First-principles data

When the reaction SiH2Br2(g) → SiH2Br* + Br* (dissociative adsorption; the two halves go to facing atoms of two dimer rows) at whichever two nearby dimer atoms give the lowest path (bare Ge and bare Ge) on clean Ge(001)-2×1 (2.56 nm² cell) is calculated with RPBE//r2SCAN+rVV10 (remark: not checked against measurements), the adsorption energy before reaction (negative if bound) is 0.16 eV, the reaction energy (from the separated reactants to the product) is -0.54 eV and the reaction energy (from the separated reactants to the product, at the best site found) is -0.62 eV.